Crystal	Space group	Functional	Remark	Result
AuCuFe2Bi2	P-4m2	AM05	doubtful: it includes the strain energy of another functional's geometry	ΔH_f 0.3 eV atom⁻¹
Si2CN4	Aea2	HSE06@PBE	-	calculated smallest direct gap 5.810 eV